Calculated properties

The reaction ZrI4* → Zr vacancy + ZrI4(g) at a top Zr atom (originally bonded to 6 F; already out on the surface, 6.4 Å from its lattice site) on fluorinated monoclinic ZrO2(-111) surface at a F coverage of 18.0 nm⁻² (on a reconstructed surface, cell area 1.33 nm²) was studied in HSE06-D3(BJ)//r²SCAN+rVV10 (remark: not checked against measurements; a state may be metastable; includes a rearrangement of the surface; the surface has many rebuilt forms, and lower ones may exist; the surface is metastable, as it has a lower form), where its energy change on desorption of the etch product equals 2.52 eV.